First-principles data

a free-standing (001) film of 6 cation layers cut from polar orthorhombic (Pca21) HfO2, polar axis c, 1×2 cell, with 2 × (OH⁻ added on the positive face and H⁺ added on the negative face), doped with 1 Ta for Hf and 1 N for O per 52 Å² cell, dopants in the outermost cation layer at the polarization's negative face by r2SCAN+rVV10 (remark: not checked against measurements; includes a lasting rearrangement of the host) → shortest tantalum–nitrogen distance 4.58 angstrom, average bond vector change in regions remote from the dopants 0.02 angstrom